Task: estimate the r2SCAN+U result for LiLuMnO3 (Cmcm).
Answer: O 2p orbital occupancy per atom 5.1 and VBM-referenced center of mass of the occupied O 2p partial DOS -3.24 eV

Q: What does r2SCAN+U give for monoclinic UTiF7 (P2_1)?
A: The U 6d orbital occupancy per atom is 1.1, the VBM-referenced center of mass of the occupied U 6d partial DOS is -6.71 eV, the U 5f orbital occupancy per atom is 2.6, the VBM-referenced center of mass of the occupied U 5f partial DOS is -1.99 eV, the Ti 3d orbital occupancy per atom is 1.9 and the VBM-referenced center of mass of the occupied Ti 3d partial DOS is -3.61 eV.

Q: What does r2SCAN give for tetragonal ordered SrZn2Sn0.5Ge1.5 (P-4m2)?
A: The Ge 4s orbital occupancy per atom is 1.7, the occupied Ge 4s band center relative to the Fermi level is -8.72 eV, the Ge 4p orbital occupancy per atom is 3.9 and the occupied Ge 4p band center relative to the Fermi level is -2.92 eV.

Task: estimate the r2SCAN result for CrB-type ZrNi.
Answer: Zr 4d orbital occupancy per atom 3.1, occupied Zr 4d band center relative to the Fermi level -2.26 eV, Ni 3d orbital occupancy per atom 8.8 and occupied Ni 3d band center relative to the Fermi level -2.42 eV

Task: estimate the r2SCAN result for SmGd3Al4O12 (Pm).
Answer: Al 3p orbital occupancy per atom 0.7, VBM-referenced center of mass of the occupied Al 3p partial DOS -3.76 eV, O 2p orbital occupancy per atom 5.0 and VBM-referenced center of mass of the occupied O 2p partial DOS -2.10 eV

Task: estimate the r2SCAN result for orthorhombic CePd2Sn3 (Pbcm).
Answer: Ce 5d orbital occupancy per atom 2.1, occupied Ce 5d band center relative to the Fermi level -2.34 eV, Ce 4f orbital occupancy per atom 1.2, occupied Ce 4f band center relative to the Fermi level -0.44 eV, Pd 4d orbital occupancy per atom 9.3 and occupied Pd 4d band center relative to the Fermi level -3.56 eV

Q: What does r2SCAN+rVV10 give for monoclinic BaAgSnTe3 (P2_1/m)?
A: The Ag 4d orbital occupancy per atom is 9.9, the occupied Ag 4d band center relative to the Fermi level is -4.28 eV, the Ba 5p orbital occupancy per atom is 6.0, the occupied Ba 5p band center relative to the Fermi level is -13.53 eV, the Sn 5s orbital occupancy per atom is 1.7 and the occupied Sn 5s band center relative to the Fermi level is -6.46 eV.

Task: estimate the r2SCAN+rVV10 result for triclinic C26H31N3O6 (P1).
Answer: C 2p orbital occupancy per atom 2.7, VBM-referenced center of mass of the occupied C 2p partial DOS -4.60 eV, H 1s orbital occupancy per atom 0.7, VBM-referenced center of mass of the occupied H 1s partial DOS -4.69 eV, O 2p orbital occupancy per atom 4.6 and VBM-referenced center of mass of the occupied O 2p partial DOS -3.53 eV